First-principles data

compound & space group & case & theory & total magnetic moment per atom [Bohr magnetons per atom] \\
\hline
CuCo₃CaB & P6/mmm & ε_biax = -0.75% in the (0001) plane & DFT-PBEsol & 0.4 \\
IrGd₅LaSe₂ & Amm2 & - & BEEF-vdW & 4.1 \\
Pt₃Fe₄Mn & Pm & +2% equibiaxial strain in (001), other strain components zero & DFT-r2SCAN & 0.0 \\
SnGd₃C & Pm3̄m & constrained to the Gd₃SnO lattice & DFT-HSE06 & 4.3 \\